crystal, space group, theory, plasma frequency [eV], root-mean-square Fermi velocity [×10⁵ m/s], product of resistivity and mean free path [×10⁻¹⁶ Ω m²], minimum plasma energy ħω_p [eV], largest intraband plasma frequency [eV], figure of merit ρλ along the optimal transport axis [×10⁻¹⁶ Ω m²]
V2Nb4Ge3C3, "C2/c, #15", DFT-r2SCAN, 3.40, 3.62, 17.7, 3.23, 3.57, 16.3